Simulation summary

With rev-vdW-DF2, we obtain for Si(CH3)3(OH)(ads) → Si(CH3)3(ads) + OH(ads) on Ru(0001) a d(Si–O) at the transition state for the bond being cleaved of 1.94 Å, a ν_imag of the transition state (magnitude, slab frozen) of 117 1/cm, a total net Bader charge of the adsorbed species in the TS geometry of -0.17 e and a zero-point energy contribution to the forward activation barrier of -0.04 eV.